Computed values

- cubic Al2 Au1 (Fm3̄m), freestanding 1.7 nm thick membrane with (110) surface orientation, made, conduction along [11̄0] at 300 K, 8 atomic planes thick: PBEsol + non-self-consistent spin-orbit coupling on rescaled r2SCAN geometries (remark: not checked against measurements) ballistic-limit G/W (chemical potential shift Δμ = -0.2 eV) 13.5 G₀/nm, ballistic-limit G/W (chemical potential shift Δμ = -0.1 eV) 13.9 G₀/nm, ballistic-limit G/W (chemical potential shift Δμ = +0.1 eV) 13.0 G₀/nm, ballistic-limit G/W (chemical potential shift Δμ = +0.2 eV) 12.3 G₀/nm
- Nb3Al (Pm-3n), free-standing 0.64 nm thick (110) film, 7 atomic layers, both faces Nb-terminated and cut 0.92 Å above the next Al layer, 300 K, current along [001]: RPBE on rescaled r2SCAN geometries (remark: not checked against measurements) ballistic-limit G/W (chemical potential shift Δμ = -0.2 eV) 6.43 G₀/nm, ballistic-limit G/W (chemical potential shift Δμ = -0.1 eV) 5.00 G₀/nm, ballistic-limit G/W (chemical potential shift Δμ = +0.1 eV) 3.90 G₀/nm, ballistic-limit G/W (chemical potential shift Δμ = +0.2 eV) 4.05 G₀/nm
- PtAl2 (Fm-3m), free-standing 0.49 nm thick (100) film, 3 atomic layers, both faces Al-terminated, 300 K, current along [001]: DFT (r2SCAN) (remark: not checked against measurements) ballistic-limit G/W (chemical potential shift Δμ = -0.2 eV) 4.65 G₀/nm, ballistic-limit G/W (chemical potential shift Δμ = -0.1 eV) 4.66 G₀/nm, ballistic-limit G/W (chemical potential shift Δμ = +0.1 eV) 4.47 G₀/nm, ballistic-limit G/W (chemical potential shift Δμ = +0.2 eV) 4.32 G₀/nm
- Nb (Im-3m), free-standing 1.82 nm thick (111) film, 19 atomic layers, 300 K, current along [1-21]: DFT (r2SCAN) (remark: not checked against measurements; magnetic here, unlike the bulk, perhaps spuriously; functionals differ widely on its moments) ballistic-limit G/W 14.0 G₀/nm, Sharvin conductance per unit area 0.596 ×10¹⁵ S/m², per-area ballistic conductance ratio (G/A)/(G/A)_bulk 0.321, bulk-normalized conductivity (CRTA, same τ as bulk) 0.150, relative contribution of the majority spin channel to the total ballistic conductance 50 %
- cubic Al1 Pt1 (P2₁3), freestanding 0.73 nm thick membrane with (100) surface orientation, made, 6-atomic-layer slab, both sides Al/Pt-terminated and cleaved 0.92 Å above the next Al/Pt plane, top side covered by an ordered F overlayer (4.2 atoms nm⁻²), at 300 K, current parallel to the more conductive in-plane <100> axis: PBEsol + non-self-consistent spin-orbit coupling on rescaled r2SCAN geometries (remark: not checked against measurements) ballistic-limit G/W 3.37 G₀/nm, Sharvin conductance per unit area 0.357 ×10¹⁵ S/m², per-area ballistic conductance ratio (G/A)/(G/A)_bulk 1.81, bulk-normalized conductivity (CRTA, same τ as bulk) 1.66, fraction of the adsorbate-free film's ballistic conductance along the same lattice direction 0.821
- tetragonal Nb1 P1 (I4₁md), freestanding 0.67 nm thick membrane with (100) surface orientation, made, slab of 4 atomic layers, ordered H adlayer (2.6 atoms/nm²) on the top surface, 300 K, transport along [001]: PBEsol on rescaled r2SCAN geometries (remark: not checked against measurements) ballistic-limit G/W 2.71 G₀/nm, Sharvin conductance per unit area 0.316 ×10¹⁵ S/m², per-area ballistic conductance ratio (G/A)/(G/A)_bulk 11.8, bulk-normalized conductivity (CRTA, same τ as bulk) 11.1, fraction of the adsorbate-free film's ballistic conductance along the same lattice direction 1.15
- tetragonal Al3 Hf1 (I4/mmm), freestanding 0.81 nm thick membrane with (101) surface orientation, made, Al3Ti-type (D022), 9 atomic planes, Al termination on both sides, truncated 0.90 Å above the next Al layer, 300 K, transport direction [010]: PBEsol + non-self-consistent spin-orbit coupling on rescaled r2SCAN geometries (remark: not checked against measurements; partly reconstructed from the ideal cut) ballistic-limit G/W (chemical potential shift Δμ = -0.2 eV) 5.17 G₀/nm, ballistic-limit G/W (chemical potential shift Δμ = -0.1 eV) 4.01 G₀/nm, ballistic-limit G/W (chemical potential shift Δμ = +0.1 eV) 3.55 G₀/nm, ballistic-limit G/W (chemical potential shift Δμ = +0.2 eV) 3.93 G₀/nm
- orthorhombic Ni1 Si1 (Pnma), freestanding 1.11 nm thick membrane with (001) surface orientation, made, 16 atomic planes, both sides ending in Si 0.59 Å above the adjacent Ni plane as cut, ordered O overlayer adsorbed on the upper side at 5.9 atoms nm⁻², current in the [100] direction at 300 K: PBEsol on rescaled r2SCAN geometries (remark: not checked against measurements) ballistic-limit G/W 7.08 G₀/nm, Sharvin conductance per unit area 0.494 ×10¹⁵ S/m², per-area ballistic conductance ratio (G/A)/(G/A)_bulk 0.755, bulk-normalized conductivity (CRTA, same τ as bulk) 0.488, fraction of the adsorbate-free film's ballistic conductance along the same lattice direction 1.11
- orthorhombic Ni2 Si1 (Pnma), freestanding 1.05 nm thick membrane with (001) surface orientation, made, 18 atomic layers thick, terminated on each side by Ni 0.64 Å above the next Si plane before relaxation, current in the [100] direction at 300 K: DFT (r2SCAN) (remark: not checked against measurements) ballistic-limit G/W (chemical potential shift Δμ = -0.2 eV) 5.98 G₀/nm, ballistic-limit G/W (chemical potential shift Δμ = -0.1 eV) 6.95 G₀/nm, ballistic-limit G/W (chemical potential shift Δμ = +0.1 eV) 6.44 G₀/nm, ballistic-limit G/W (chemical potential shift Δμ = +0.2 eV) 6.85 G₀/nm
- hexagonal Co (P6₃/mmc), freestanding 1.84 nm thick membrane with (112̄0) surface orientation, made, conduction along [11̄00] at 300 K, 15 atomic planes thick: DFT (PBEsol) (remark: not checked against measurements; a lower magnetic state may have been missed) ballistic-limit G/W 18.7 G₀/nm, Sharvin conductance per unit area 0.787 ×10¹⁵ S/m², per-area ballistic conductance ratio (G/A)/(G/A)_bulk 0.724, bulk-normalized conductivity (CRTA, same τ as bulk) 0.757, relative contribution of the majority spin channel to the total ballistic conductance 56 %
- cubic Au (Fm3̄m), freestanding 0.71 nm thick membrane with (111) surface orientation, made, slab of 3 atomic layers, ordered N adlayer (6.8 atoms/nm²) on the top surface, 300 K, transport along [12̄1]: PBEsol + non-self-consistent spin-orbit coupling on rescaled r2SCAN geometries (remark: not checked against measurements) ballistic-limit G/W 5.34 G₀/nm, Sharvin conductance per unit area 0.585 ×10¹⁵ S/m², per-area ballistic conductance ratio (G/A)/(G/A)_bulk 0.662, bulk-normalized conductivity (CRTA, same τ as bulk) 0.373, fraction of the adsorbate-free film's ballistic conductance along the same lattice direction 0.636
- hexagonal Al3 Ir1 (P6₃/mmc), freestanding 0.64 nm thick membrane with (112̄0) surface orientation, made, conduction along [0001] at 300 K, 3 atomic planes thick: DFT (r2SCAN) (remark: not checked against measurements) ballistic-limit G/W 3.38 G₀/nm, Sharvin conductance per unit area 0.409 ×10¹⁵ S/m², per-area ballistic conductance ratio (G/A)/(G/A)_bulk 1.23, bulk-normalized conductivity (CRTA, same τ as bulk) 1.03
- cubic Al1 Os1 (Pm3̄m), freestanding 0.45 nm thick membrane with (100) surface orientation, made, 3-atomic-layer slab, Al termination on both surfaces, 300 K, current ∥ [011]: RPBE on rescaled r2SCAN geometries (remark: not checked against measurements; the relaxation wasn't fully converged) ballistic-limit G/W 3.23 G₀/nm, Sharvin conductance per unit area 0.550 ×10¹⁵ S/m², per-area ballistic conductance ratio (G/A)/(G/A)_bulk 0.413, bulk-normalized conductivity (CRTA, same τ as bulk) 0.317, relative contribution of the majority spin channel to the total ballistic conductance 72 %
- tetragonal P1 Ta1 (I4₁md), freestanding 1.14 nm thick membrane with (001) surface orientation, made, 8 atomic layers thick, inequivalent surfaces, Ta-terminated top covered by an ordered nitrogen overlayer at 9 atoms nm⁻², T = 300 K, current ∥ the more conductive in-plane ⟨100⟩ axis: RPBE on rescaled r2SCAN geometries (remark: not checked against measurements) ballistic-limit G/W (chemical potential shift Δμ = -0.2 eV) 8.08 G₀/nm, ballistic-limit G/W (chemical potential shift Δμ = -0.1 eV) 7.46 G₀/nm, ballistic-limit G/W (chemical potential shift Δμ = +0.1 eV) 4.27 G₀/nm, ballistic-limit G/W (chemical potential shift Δμ = +0.2 eV) 3.60 G₀/nm
- TaAs (I41md), free-standing 0.59 nm thick (001) film, 4 atomic layers, unlike faces with the top one Ta-terminated, with 8.4 O atoms/nm² adsorbed in an ordered layer on the top face, 300 K, current along the less conductive in-plane <100> axis: PBEsol on rescaled r2SCAN geometries (remark: not checked against measurements) ballistic-limit G/W 2.95 G₀/nm, Sharvin conductance per unit area 0.392 ×10¹⁵ S/m², per-area ballistic conductance ratio (G/A)/(G/A)_bulk 9.68, bulk-normalized conductivity (CRTA, same τ as bulk) 8.27, fraction of the adsorbate-free film's ballistic conductance along the same lattice direction 0.603
- Ir (Fm-3m), free-standing 3.95 nm thick (110) film, 29 atomic layers, 300 K, current along [1-10]: RPBE on rescaled r2SCAN geometries (remark: not checked against measurements; a lower magnetic state may have been missed) ballistic-limit G/W 80.3 G₀/nm, Sharvin conductance per unit area 1.56 ×10¹⁵ S/m², per-area ballistic conductance ratio (G/A)/(G/A)_bulk 0.783, bulk-normalized conductivity (CRTA, same τ as bulk) 0.639
- orthorhombic Rh1 Si1 (Pnma), freestanding 0.93 nm thick membrane with (010) surface orientation, made, conduction along [001] at 300 K, 6 atomic planes thick: PBEsol on rescaled r2SCAN geometries (remark: not checked against measurements) ballistic-limit G/W 2.31 G₀/nm, Sharvin conductance per unit area 0.194 ×10¹⁵ S/m², per-area ballistic conductance ratio (G/A)/(G/A)_bulk 0.808, bulk-normalized conductivity (CRTA, same τ as bulk) 0.439
- cubic Co1 Si1 (P2₁3), freestanding 0.76 nm thick membrane with (111) surface orientation, made, 12-layer film with dissimilar terminations: Co on top, cut 0.71 Å above the Si layer below it, 3 F/nm² ordered on the top surface, at 300 K with current in the [12̄1] direction: DFT (r2SCAN) (remark: not checked against measurements; magnetic here, unlike the bulk, perhaps spuriously; functionals differ widely on its moments) ballistic-limit G/W 1.80 G₀/nm, Sharvin conductance per unit area 0.184 ×10¹⁵ S/m², per-area ballistic conductance ratio (G/A)/(G/A)_bulk 2.77, bulk-normalized conductivity (CRTA, same τ as bulk) 3.70, relative contribution of the majority spin channel to the total ballistic conductance 86 %, fraction of the adsorbate-free film's ballistic conductance along the same lattice direction 1.02
- TaN (P-6m2), free-standing 0.72 nm thick (0001) film, 5 atomic layers, both faces Ta-terminated, with 6.7 H atoms/nm² adsorbed in an ordered layer on the top face, 300 K, current along [1-100]: PBEsol on rescaled r2SCAN geometries (remark: not checked against measurements; functionals differ widely on its moments) ballistic-limit G/W 4.76 G₀/nm, Sharvin conductance per unit area 0.513 ×10¹⁵ S/m², per-area ballistic conductance ratio (G/A)/(G/A)_bulk 11.1, bulk-normalized conductivity (CRTA, same τ as bulk) 9.97, fraction of the adsorbate-free film's ballistic conductance along the same lattice direction 0.581
- cubic Al1 Rh1 (Pm3̄m), freestanding 5.05 nm thick membrane with (110) surface orientation, made, conduction along [11̄0] at 300 K, 24 atomic planes thick: RPBE on rescaled r2SCAN geometries (remark: not checked against measurements) ballistic-limit G/W 24.9 G₀/nm, Sharvin conductance per unit area 0.376 ×10¹⁵ S/m², per-area ballistic conductance ratio (G/A)/(G/A)_bulk 0.897, bulk-normalized conductivity (CRTA, same τ as bulk) 0.771
- tetragonal As1 Nb1 (I4₁md), freestanding 1.13 nm thick membrane with (112) surface orientation, made, [11̄0] transport at 300 K, asymmetrically terminated film of 10 atomic planes, Nb-terminated top side decorated with ordered O adatoms at an areal density of 3.2 nm⁻²: PBEsol on rescaled r2SCAN geometries (remark: not checked against measurements; functionals differ widely on its moments) ballistic-limit G/W (chemical potential shift Δμ = -0.2 eV) 1.15 G₀/nm, ballistic-limit G/W (chemical potential shift Δμ = -0.1 eV) 1.46 G₀/nm, ballistic-limit G/W (chemical potential shift Δμ = +0.1 eV) 2.05 G₀/nm, ballistic-limit G/W (chemical potential shift Δμ = +0.2 eV) 2.93 G₀/nm
- orthorhombic Hf1 Si2 (Cmcm), freestanding 3.16 nm thick membrane with (010) surface orientation, made, 21 atomic layers thick, terminated on each side by Si 2.10 Å above the next Hf plane before relaxation, current in the [100] direction at 300 K: PBEsol on rescaled r2SCAN geometries (remark: not checked against measurements) ballistic-limit G/W (chemical potential shift Δμ = -0.2 eV) 15.8 G₀/nm, ballistic-limit G/W (chemical potential shift Δμ = -0.1 eV) 15.4 G₀/nm, ballistic-limit G/W (chemical potential shift Δμ = +0.1 eV) 14.7 G₀/nm, ballistic-limit G/W (chemical potential shift Δμ = +0.2 eV) 17.2 G₀/nm
- trigonal Al3 Pd2 (P3̄m1), freestanding 0.44 nm thick membrane with (101̄0) surface orientation, made, 4-atomic-layer slab, Al termination on both surfaces, 300 K, current ∥ [12̄10]: DFT (r2SCAN) (remark: not checked against measurements; very sensitive to the Fermi level) ballistic-limit G/W (chemical potential shift Δμ = -0.2 eV) 2.11 G₀/nm, ballistic-limit G/W (chemical potential shift Δμ = -0.1 eV) 1.28 G₀/nm, ballistic-limit G/W (chemical potential shift Δμ = +0.1 eV) 4.46 G₀/nm, ballistic-limit G/W (chemical potential shift Δμ = +0.2 eV) 4.64 G₀/nm
- IrAl (Pm-3m), free-standing 5.08 nm thick (110) film, 24 atomic layers, 300 K, current along [001]: RPBE on rescaled r2SCAN geometries (remark: not checked against measurements) ballistic-limit G/W (chemical potential shift Δμ = -0.2 eV) 25.3 G₀/nm, ballistic-limit G/W (chemical potential shift Δμ = -0.1 eV) 25.2 G₀/nm, ballistic-limit G/W (chemical potential shift Δμ = +0.1 eV) 26.3 G₀/nm, ballistic-limit G/W (chemical potential shift Δμ = +0.2 eV) 35.6 G₀/nm
- trigonal Al3 Pt2 (P3̄m1), freestanding 1.06 nm thick membrane with (011̄2) surface orientation, made, conduction along [011̄1̄] at 300 K, 15 atomic planes thick: PBEsol on rescaled r2SCAN geometries (remark: not checked against measurements) ballistic-limit G/W (chemical potential shift Δμ = -0.2 eV) 4.80 G₀/nm, ballistic-limit G/W (chemical potential shift Δμ = -0.1 eV) 3.68 G₀/nm, ballistic-limit G/W (chemical potential shift Δμ = +0.1 eV) 3.85 G₀/nm, ballistic-limit G/W (chemical potential shift Δμ = +0.2 eV) 3.81 G₀/nm
- cubic W (Im3̄m), freestanding 1.12 nm thick membrane with (110) surface orientation, made, slab of 5 atomic layers, ordered N adlayer (7 atoms/nm²) on the top surface, 300 K, transport along [001]: DFT (r2SCAN) (remark: not checked against measurements) ballistic-limit G/W 12.3 G₀/nm, Sharvin conductance per unit area 0.852 ×10¹⁵ S/m², per-area ballistic conductance ratio (G/A)/(G/A)_bulk 0.973, bulk-normalized conductivity (CRTA, same τ as bulk) 0.649, fraction of the adsorbate-free film's ballistic conductance along the same lattice direction 0.699
- hexagonal Re (P6₃/mmc), freestanding 0.89 nm thick membrane with (0001) surface orientation, made, conduction along [112̄0] at 300 K, 4 atomic planes thick: PBEsol + non-self-consistent spin-orbit coupling on rescaled r2SCAN geometries (remark: not checked against measurements) ballistic-limit G/W (chemical potential shift Δμ = -0.2 eV) 14.5 G₀/nm, ballistic-limit G/W (chemical potential shift Δμ = -0.1 eV) 13.4 G₀/nm, ballistic-limit G/W (chemical potential shift Δμ = +0.1 eV) 12.1 G₀/nm, ballistic-limit G/W (chemical potential shift Δμ = +0.2 eV) 11.9 G₀/nm
- tetragonal Al3 Ru2 (I4/mmm), freestanding 1.09 nm thick membrane with (110) surface orientation, made, conduction along [11̄0] at 300 K, 5 atomic planes thick: DFT (r2SCAN) (remark: not checked against measurements) ballistic-limit G/W (chemical potential shift Δμ = -0.2 eV) 6.02 G₀/nm, ballistic-limit G/W (chemical potential shift Δμ = -0.1 eV) 6.18 G₀/nm, ballistic-limit G/W (chemical potential shift Δμ = +0.1 eV) 5.87 G₀/nm, ballistic-limit G/W (chemical potential shift Δμ = +0.2 eV) 5.25 G₀/nm
- Ru (P63/mmc), free-standing 0.68 nm thick (11-20) film, 5 atomic layers, with 5 Cl atoms/nm² adsorbed in an ordered layer on the top face, 300 K, current along [1-100]: PBEsol on rescaled r2SCAN geometries (remark: not checked against measurements; functionals differ widely on its moments) ballistic-limit G/W 5.76 G₀/nm, Sharvin conductance per unit area 0.663 ×10¹⁵ S/m², per-area ballistic conductance ratio (G/A)/(G/A)_bulk 0.468, bulk-normalized conductivity (CRTA, same τ as bulk) 0.152, fraction of the adsorbate-free film's ballistic conductance along the same lattice direction 0.807
- tetragonal Al2 Cu1 (I4/mcm), freestanding 1.12 nm thick membrane with (101) surface orientation, made, 18 atomic planes, both sides ending in Al 0.34 Å above the adjacent Cu plane as cut, ordered H overlayer adsorbed on the upper side at 4.3 atoms nm⁻², current in the [11̄1̄] direction at 300 K: DFT (r2SCAN) (remark: not checked against measurements) ballistic-limit G/W (chemical potential shift Δμ = -0.2 eV) 7.80 G₀/nm, ballistic-limit G/W (chemical potential shift Δμ = -0.1 eV) 7.64 G₀/nm, ballistic-limit G/W (chemical potential shift Δμ = +0.1 eV) 6.52 G₀/nm, ballistic-limit G/W (chemical potential shift Δμ = +0.2 eV) 7.03 G₀/nm